Computed values

trigonal K2PdC2 in P-3m1, No. 164 was studied in vdW-DF-cx, where its mean atomic volume equals 23.9 Å^3/atom.
rhombohedral Li2TaNbO6 in R3, No. 146 was studied in HSE06@PBE, where its calculated band gap equals 5.44 eV.
Within PBEsol, monoclinic MgVAsO6 in Cm, No. 8 (+1.5% uniaxial strain along [001]) is found to have a total energy per atom referenced to zero strain of 0.615 meV atom⁻¹ and a σ (uniaxial, tension positive) of 1.322 GPa.
Within PBEsol, rhombohedral ordered Ge0.75Si0.25 in R3m, No. 160 (-1.2% biaxial strain in the (11-20) plane) (remark: without LO-TO splitting) is found to have a top zone-centre optical mode of 405 1/cm.
Hf3ZrS5Se3 in Pm was studied in PBE+D3(BJ), where its hole conductivity effective mass (directional harmonic mean) equals 0.292 m0.
FeNiS2 in Fd-3m was studied in LDA, where its calculated band gap equals 0.00 eV.
hexagonal Ti3Co3GeSi2 in P-62m, No. 189 was studied in revTPSS, where its density of states within about 0.2 eV of the Fermi energy equals 0.755 states/eV per atom.
Au3PS4 in Pmn21 was studied in HSE06, where its calculated band gap equals 1.88 eV.
hexagonal Ag3InGa2C3 in P-62m, No. 189 was studied in PET-MAD-S 1.6 (machine-learned potential), where its enthalpy of formation equals 0.55 eV per atom.
Within PBE, RuCo5Ni in Cm (-2.4% uniaxial strain along [010]) is found to have a mean atomic volume of 11.3 Å^3/atom.
Within PBE, Si4CGe3 in Pm (+3.6% uniaxial strain along [001], other dimensions held) is found to have a mean distance to the closest neighbouring atom of 2.230 Å, a d_min(C–first shell) of 1.947 Å and a maximum distance from C to its first-shell neighbors of 2.239 Å.
Within PBEsol, ZnNi2O4 spinel (+2% biaxial strain in the (111) plane) is found to have a density of states within about 0.4 eV of the Fermi energy of 0.535 states/eV per atom, a spin polarization around the Fermi energy of 79.94 %, a maximum site-projected spin moment of 0.849 μB, a total energy per atom referenced to zero strain of 7.086 meV atom⁻¹ and an average in-plane stress (tensile positive) of 5.957 GPa.